Computed values

| Formula | System | Functional | Remark | Volume per cation at the transition state [Å3] | Theoretical Eg (at the transition state) [eV] |
|---|---|---|---|---|---|
| polar orthorhombic (Pca21) ZrO2 with Gd on 12.5% of the cation sites and Nb on 12.5% of the cation sites | stress-free, one quasi-random Zr24Gd4Nb4O64 cell, uniform polarization reversal through the tetragonal structure | r2SCAN+rVV10 | 4f levels left out | 34.59 | 3.65 |